DFT results

Crystal	Case	Theory	Remark	Result
a-Al2O3 with an OH site density of 7.2 sites/nm²	reaction C4H4N* + H* → pyrrole at a full inhibitor layer of pyrrole (bound by pyrrole + OH* → C4H4N* + H2O; 2.7 per nm²), 1.11 nm² of surface per supercell	transition-state theory on ωB97M-V//r2SCAN+rVV10	r2SCAN+rVV10 missed its lab check on layers' densities and losses; one patch of a glass that a learned potential made; the slab has a lower form	Arrhenius activation energy of the forward reaction (250 °C) 0.60 eV; log10 of the rate constant of the forward reaction in s⁻¹ (250 °C) 7.3; log10 of the reverse rate constant in s⁻¹ (250 °C) 5.4; Arrhenius activation energy of desorption of the gaseous product (250 °C) 0.54 eV; log10 of the rate constant of desorption of the gaseous product in s⁻¹ (250 °C) 10.6
a-HfO2 with an OH site density of 6.7 sites/nm²	reaction CH3S* + H* → MeSH at a full inhibitor layer of methanethiol (bound by MeSH + OH* → CH3S* + H2O; 3.3 per nm²), 1.19 nm² of surface per supercell	transition-state theory on r2SCAN+rVV10	this method missed its lab check on layers' densities and losses; an unconfirmed saddle; one patch of a glass that a learned potential made; with estimated vibrations	Arrhenius activation energy of the forward reaction (250 °C) 0.85 eV; log10 of the prefactor of the forward reaction in s⁻¹ (250 °C) 13.5; log10 of the rate constant of the forward reaction in s⁻¹ (250 °C) 5.3; log10 of the reverse rate constant in s⁻¹ (250 °C) 12.3